Computed values

Q: What does r²SCAN give for an ordered substitutional alloy with Ti occupying 1/16 of the Ru sites in ruthenium metal (space group P6$_{3}$/mmc) (charge-neutral Ru$_{15}$Ti cell with P$\bar{6}$m2 symmetry, under [0001] uniaxial tensile stress, remaining stresses zero) (remark: run without spin, though a magnetic state lies lower at the highest stress)?
A: The separation of the neighboring ruthenium atoms pulled apart most under tensile loading to 12.5% strain is 3.026 Å and the separation of the neighboring ruthenium atoms pulled apart most under tensile loading to 15% strain is 3.134 Å.